Calculated properties

BrClRb2 (#123), on the lattice of Cs2ClBr / GGA-PBE / average nearest-neighbour interatomic distance: 3.706 Å / ⟨dNN⟩ (Rb site, 14-fold coordination): 3.971 Å